First-principles data

HSE06 predicts that Ga<sub>4</sub>Ge<sub>3</sub>SiTe<sub>4</sub> (Cm) (remark: doubtful: it includes the strain energy of another functional's geometry) has a ΔE<sub>mix</sub> vs. R-3m GaGeTe and R-3m GaSiTe of 0.929 meV/atom.